Simulation summary

## wz-AlN:Zn,Si with 8.33% Zn and 8.33% Si as percentages of all cation sites, (0001) film at +3% biaxial strain, one quasi-random Al40Zn4Si4N48 cell, uniform polarization reversal through the layered hexagonal structure
DFT-r2SCAN results
remark: the same calculation in r2SCAN+rVV10 missed its lab check; real films switch at far lower fields
intrinsic coercive field from the path's steepest slope (forward): 27.1 MV/cm
intrinsic coercive field from the path's steepest slope (backward): 27.7 MV/cm

## polar orthorhombic (Pca21) Hf0.5Zr0.5O2 with La on 3.12% of the cation sites, Al on 3.12% of the cation sites and compensating vacancies on 1.56% of the O sites, stress-free, one quasi-random Hf15Zr15LaAlO63 cell, uniform polarization reversal with the polar and spacer layers swapping roles
DFT-PBEsol results
remark: the same calculation in r2SCAN+rVV10 missed its lab check; another path to the same state is lower; real films switch at far lower fields
intrinsic coercive field from the path's steepest slope (forward): 11.8 MV/cm
intrinsic coercive field from the path's steepest slope (backward): 12.6 MV/cm

## polar orthorhombic (Pca21) HfO2 with Sn on 25% of the cation sites, stress-free, one quasi-random Hf24Sn8O64 cell, uniform polarization reversal with the polar and spacer layers swapping roles
DFT (LDA) results
remark: the same calculation in r2SCAN+rVV10 missed its lab check; real films switch at far lower fields
intrinsic coercive field from the path's steepest slope (forward): 9.2 MV/cm
intrinsic coercive field from the path's steepest slope (backward): 9.3 MV/cm

## polar orthorhombic (Pca21) HfO2 with Y on 6.25% of the cation sites and Ta on 6.25% of the cation sites, stress-free, one quasi-random Hf28Y2Ta2O64 cell, uniform polarization reversal with the polar and spacer layers swapping roles
r2SCAN+rVV10 results
remark: this method missed its lab check; another path to the same state is lower; real films switch at far lower fields
intrinsic coercive field from the path's steepest slope (forward): 15.2 MV/cm
intrinsic coercive field from the path's steepest slope (backward): 15.2 MV/cm

## polar orthorhombic (Pca21) HfO2 with Pb on 6.25% of the cation sites and compensating vacancies on 3.12% of the O sites, stress-free, one quasi-random Hf30Pb2O62 cell, uniform polarization reversal through the tetragonal structure
DFT-r2SCAN results
remark: the same calculation in r2SCAN+rVV10 missed its lab check; the tetragonal structure is distorted; real films switch at far lower fields
intrinsic coercive field from the path's steepest slope (forward): 20.9 MV/cm
intrinsic coercive field from the path's steepest slope (backward): 13.9 MV/cm

## polar orthorhombic (Pca21) ZrO2 with Ge on 3.12% of the cation sites, stress-free, one quasi-random Zr31GeO64 cell, uniform polarization reversal through the tetragonal structure
DFT-PBEsol results
remark: the same calculation in r2SCAN+rVV10 missed its lab check; real films switch at far lower fields
intrinsic coercive field from the path's steepest slope (forward): 8.1 MV/cm
intrinsic coercive field from the path's steepest slope (backward): 8.1 MV/cm

## wurtzite GaN with Y on 16.7% of the cation sites, (0001) film at +2% biaxial strain, one quasi-random Ga40Y8N48 cell, uniform polarization reversal through the layered hexagonal structure
DFT (LDA) results
remark: the same calculation in r2SCAN+rVV10 missed its lab check; real films switch at far lower fields
intrinsic coercive field from the path's steepest slope (forward): 30.3 MV/cm
intrinsic coercive field from the path's steepest slope (backward): 30.4 MV/cm

## polar orthorhombic (Pca21) HfO2 with La on 12.5% of the cation sites and W on 6.25% of the cation sites, stress-free, one quasi-random Hf26La4W2O64 cell, uniform polarization reversal with oxygen crossing the cation planes, through Pbcm
DFT-PBEsol results
remark: the same calculation in r2SCAN+rVV10 missed its lab check; real films switch at far lower fields
intrinsic coercive field from the path's steepest slope (forward): 17.9 MV/cm
intrinsic coercive field from the path's steepest slope (backward): 21.0 MV/cm

## polar orthorhombic (Pca21) Hf0.5Zr0.5O2 with Sc on 12.5% of the cation sites and Nb on 12.5% of the cation sites, stress-free, one quasi-random Hf12Zr12Sc4Nb4O64 cell, uniform polarization reversal with oxygen crossing the cation planes, through Pbcm
DFT-PBEsol results
remark: the same calculation in r2SCAN+rVV10 missed its lab check; real films switch at far lower fields
intrinsic coercive field from the path's steepest slope (forward): 16.5 MV/cm
intrinsic coercive field from the path's steepest slope (backward): 15.8 MV/cm

## wurtzite GaN with Sc on 20.8% of the cation sites, stress-free, one quasi-random Ga38Sc10N48 cell, uniform polarization reversal through the layered hexagonal structure
DFT-r2SCAN results
remark: the same calculation in r2SCAN+rVV10 missed its lab check; real films switch at far lower fields
intrinsic coercive field from the path's steepest slope (forward): 29.4 MV/cm
intrinsic coercive field from the path's steepest slope (backward): 29.4 MV/cm

## ZrO2:Mn (Pca2₁, 6.25% cation-site substitution, 3.12% of O sites vacant for charge balance), stress-free, one quasi-random Zr30Mn2O62 cell, uniform polarization reversal through the tetragonal structure
DFT (LDA) results
remark: the same calculation in r2SCAN+rVV10 missed its lab check; probably an upper bound; real films switch at far lower fields
intrinsic coercive field from the path's steepest slope (forward): 7.2 MV/cm
intrinsic coercive field from the path's steepest slope (backward): 6.0 MV/cm

## polar orthorhombic (Pca21) ZrO2 with Ta on 12.5% of the cation sites and N on 6.25% of the anion sites, stress-free, one quasi-random Zr28Ta4O60N4 cell, uniform polarization reversal with oxygen crossing the cation planes, through Pbcm
r2SCAN+rVV10 results
remark: this method missed its lab check; real films switch at far lower fields
intrinsic coercive field from the path's steepest slope (forward): 14.0 MV/cm
intrinsic coercive field from the path's steepest slope (backward): 13.1 MV/cm

## polar orthorhombic (Pca21) HfO2 with Gd on 12.5% of the cation sites and compensating vacancies on 3.12% of the O sites, stress-free, one quasi-random Hf28Gd4O62 cell, uniform polarization reversal with oxygen crossing the cation planes, through Pbcm
DFT-r2SCAN results
remark: the same calculation in r2SCAN+rVV10 missed its lab check; real films switch at far lower fields
intrinsic coercive field from the path's steepest slope (forward): 22.7 MV/cm
intrinsic coercive field from the path's steepest slope (backward): 31.0 MV/cm

## B-doped wurtzite AlN with B on 4.17% of cation sites, (0001) film at +1% biaxial strain, one quasi-random Al46B2N48 cell, uniform polarization reversal through the layered hexagonal structure
r2SCAN+rVV10 results
remark: this method missed its lab check; real films switch at far lower fields
intrinsic coercive field from the path's steepest slope (forward): 34.3 MV/cm
intrinsic coercive field from the path's steepest slope (backward): 34.3 MV/cm

## Hf0.5Zr0.5O2:Co (Pca2₁, 3.12% cation-site substitution, 1.56% of O sites vacant for charge balance), stress-free, one quasi-random Zr16Hf15CoO63 cell, uniform polarization reversal through the tetragonal structure
DFT-PBEsol results
remark: the same calculation in r2SCAN+rVV10 missed its lab check; real films switch at far lower fields
intrinsic coercive field from the path's steepest slope (forward): 11.3 MV/cm
intrinsic coercive field from the path's steepest slope (backward): 9.9 MV/cm

## polar orthorhombic (Pca21) Hf0.5Zr0.5O2 with Ti on 6.25% of the cation sites, (001) film at -1% biaxial strain, one quasi-random Hf15Zr15Ti2O64 cell, uniform polarization reversal with the polar and spacer layers swapping roles
r2SCAN+rVV10 results
remark: this method missed its lab check; real films switch at far lower fields
intrinsic coercive field from the path's steepest slope (forward): 14.8 MV/cm
intrinsic coercive field from the path's steepest slope (backward): 14.9 MV/cm

## polar orthorhombic (Pca21) Hf0.5Zr0.5O2 with La on 3.12% of the cation sites, Y on 3.12% of the cation sites and compensating vacancies on 1.56% of the O sites, stress-free, one quasi-random Hf15Zr15LaYO63 cell, uniform polarization reversal through the tetragonal structure
DFT-r2SCAN results
remark: the same calculation in r2SCAN+rVV10 missed its lab check; real films switch at far lower fields
intrinsic coercive field from the path's steepest slope (forward): 10.3 MV/cm
intrinsic coercive field from the path's steepest slope (backward): 7.3 MV/cm

## polar orthorhombic (Pca21) Hf0.5Zr0.5O2 with Ga on 6.25% of the cation sites and compensating vacancies on 1.56% of the O sites, (111) film at 0% biaxial strain, one quasi-random Hf15Zr15Ga2O63 cell, uniform polarization reversal with oxygen crossing the cation planes, through Pbcm
DFT-r2SCAN results
remark: the same calculation in r2SCAN+rVV10 missed its lab check; real films switch at far lower fields
intrinsic coercive field from the path's steepest slope (forward): 16.9 MV/cm
intrinsic coercive field from the path's steepest slope (backward): 16.1 MV/cm

## HfO2:Mg (Pca2₁, 3.12% cation-site substitution, 1.56% of O sites vacant for charge balance), stress-free, one quasi-random Hf31MgO63 cell, uniform polarization reversal through the tetragonal structure
DFT-r2SCAN results
remark: the same calculation in r2SCAN+rVV10 missed its lab check; real films switch at far lower fields
intrinsic coercive field from the path's steepest slope (forward): 18.4 MV/cm
intrinsic coercive field from the path's steepest slope (backward): 14.0 MV/cm

## polar orthorhombic (Pca21) HfO2 with La on 6.25% of the cation sites and Ta on 6.25% of the cation sites, stress-free, one quasi-random Hf28La2Ta2O64 cell, uniform polarization reversal with oxygen crossing the cation planes, through Pbcm
DFT-r2SCAN results
remark: the same calculation in r2SCAN+rVV10 missed its lab check; real films switch at far lower fields
intrinsic coercive field from the path's steepest slope (forward): 18.5 MV/cm
intrinsic coercive field from the path's steepest slope (backward): 17.6 MV/cm

## polar orthorhombic ZrO2 containing Sn on 6.25% of cation sites and uncompensated V_O on 3.12% of O sites, stress-free, one quasi-random Zr30Sn2O62 cell, uniform polarization reversal with the polar and spacer layers swapping roles
DFT-PBEsol results
remark: the same calculation in r2SCAN+rVV10 missed its lab check; real films switch at far lower fields
intrinsic coercive field from the path's steepest slope (forward): 8.3 MV/cm
intrinsic coercive field from the path's steepest slope (backward): 3.7 MV/cm

## La-doped wurtzite AlN with La on 8.33% of cation sites, (0001) film at +3% biaxial strain, one quasi-random Al44La4N48 cell, uniform polarization reversal through the layered hexagonal structure
DFT (LDA) results
remark: the same calculation in r2SCAN+rVV10 missed its lab check; real films switch at far lower fields
intrinsic coercive field from the path's steepest slope (forward): 22.4 MV/cm
intrinsic coercive field from the path's steepest slope (backward): 21.7 MV/cm

## polar orthorhombic (Pca21) Hf0.5Zr0.5O2 with Ce on 9.38% of the cation sites, stress-free, one quasi-random Zr15Hf14Ce3O64 cell, uniform polarization reversal through the tetragonal structure
DFT (LDA) results
remark: the same calculation in r2SCAN+rVV10 missed its lab check; real films switch at far lower fields
intrinsic coercive field from the path's steepest slope (forward): 10.6 MV/cm
intrinsic coercive field from the path's steepest slope (backward): 9.9 MV/cm

## wurtzite Al0.67Sc0.33N with Mg on 8.33% of the cation sites and O on 8.33% of the anion sites, stress-free, one quasi-random Al28Sc16Mg4N44O4 cell, uniform polarization reversal through the layered hexagonal structure
DFT (LDA) results
remark: the same calculation in r2SCAN+rVV10 missed its lab check; real films switch at far lower fields
intrinsic coercive field from the path's steepest slope (forward): 6.2 MV/cm
intrinsic coercive field from the path's steepest slope (backward): 6.5 MV/cm

## Nb-substituted orthorhombic Pca2_1 Hf0.5Zr0.5O2 (Nb on 12.5% of cation sites) compensated by vacancies on 3.12% of cation sites, stress-free, one quasi-random Zr14Hf13Nb4O64 cell, uniform polarization reversal with oxygen crossing the cation planes, through Pbcm
r2SCAN+rVV10 results
remark: this method missed its lab check; real films switch at far lower fields
intrinsic coercive field from the path's steepest slope (forward): 16.7 MV/cm
intrinsic coercive field from the path's steepest slope (backward): 18.4 MV/cm

## polar o-HfO2 with 6.25% of the cations replaced by Sr, placed by filling adjacent cation planes normal to its b axis in turn, and 3.12% of the O sites vacant for compensation, stress-free, Hf30Sr2O62 cell, uniform polarization reversal with oxygen crossing the cation planes, through Pbcm
DFT-PBEsol results
remark: the same calculation in r2SCAN+rVV10 missed its lab check; real films switch at far lower fields
intrinsic coercive field from the path's steepest slope (forward): 21.4 MV/cm
intrinsic coercive field from the path's steepest slope (backward): 21.4 MV/cm

## polar orthorhombic (Pca21) HfO2 with Zr on 50% of the cation sites, with the dopants filling adjacent cation planes in turn, normal to the polar phase's b axis, stress-free, Hf16Zr16O64 cell, uniform polarization reversal with the polar and spacer layers swapping roles
DFT (LDA) results
remark: the same calculation in r2SCAN+rVV10 missed its lab check; another path to the same state is lower; real films switch at far lower fields
intrinsic coercive field from the path's steepest slope (forward): 21.6 MV/cm
intrinsic coercive field from the path's steepest slope (backward): 21.8 MV/cm

## polar orthorhombic (Pca21) ZrO2 with Ge on 6.25% of the cation sites, (001) film at -1% biaxial strain, one quasi-random Zr30Ge2O64 cell, uniform polarization reversal through the tetragonal structure
DFT (LDA) results
remark: the same calculation in r2SCAN+rVV10 missed its lab check; real films switch at far lower fields
intrinsic coercive field from the path's steepest slope (forward): 11.7 MV/cm
intrinsic coercive field from the path's steepest slope (backward): 9.5 MV/cm

## wurtzite Al0.75Sc0.25N with Gd on 16.7% of the cation sites, stress-free, one quasi-random Al28Sc12Gd8N48 cell, uniform polarization reversal through the layered hexagonal structure
DFT (LDA) results
remark: the same calculation in r2SCAN+rVV10 missed its lab check; real films switch at far lower fields
intrinsic coercive field from the path's steepest slope (forward): 12.1 MV/cm
intrinsic coercive field from the path's steepest slope (backward): 13.8 MV/cm

## wurtzite GaN with Y on 8.33% of the cation sites, (0001) film at +1% biaxial strain, one quasi-random Ga44Y4N48 cell, uniform polarization reversal through the layered hexagonal structure
DFT-r2SCAN results
remark: the same calculation in r2SCAN+rVV10 missed its lab check; real films switch at far lower fields
intrinsic coercive field from the path's steepest slope (forward): 37.8 MV/cm
intrinsic coercive field from the path's steepest slope (backward): 37.9 MV/cm

## Hf0.5Zr0.5O2:Y (Pca2₁, 6.25% cation-site substitution, 1.56% of O sites vacant for charge balance), (001) film at -1% biaxial strain, one quasi-random Hf15Zr15Y2O63 cell, uniform polarization reversal with oxygen crossing the cation planes, through Pbcm
DFT-r2SCAN results
remark: the same calculation in r2SCAN+rVV10 missed its lab check; real films switch at far lower fields
intrinsic coercive field from the path's steepest slope (forward): 18.2 MV/cm
intrinsic coercive field from the path's steepest slope (backward): 17.6 MV/cm

## HfO2:Sm (Pca2₁, 6.25% cation-site substitution, 1.56% of O sites vacant for charge balance), stress-free, one quasi-random Hf30Sm2O63 cell, uniform polarization reversal through the tetragonal structure
DFT-PBEsol results
remark: the same calculation in r2SCAN+rVV10 missed its lab check; the tetragonal structure is distorted; real films switch at far lower fields
intrinsic coercive field from the path's steepest slope (forward): 15.2 MV/cm
intrinsic coercive field from the path's steepest slope (backward): 10.8 MV/cm